| formula | space group | system | method | result |
|---|---|---|---|---|
| Ge1 Ni1 Pt3 Si3 | Pm, No. 6 | indium substitutional on silicon (next to 2 Ge, 1 Ni and 5 Pt), 1 in 12 | PBEsol | electronic DOS in a window of about ±0.4 eV centered on the Fermi energy 0.267 states/eV per atom |
| zincblende SnGe | - | - | PBE | electronic DOS in a window of about ±0.4 eV centered on the Fermi energy 0.080 states/eV per atom |
| WVS3Se | P3m1 | - | LDA | electronic DOS in a window of about ±0.4 eV centered on the Fermi energy 0.377 states/eV per atom; spin polarisation near the Fermi level -6.19 %; maximum atom-resolved spin moment 0.375 μB |
| WGeSi | I4mm | neutral W vacancy, 27-atom cell | LDA | electronic DOS in a window of about ±0.4 eV centered on the Fermi energy 0.200 states/eV per atom |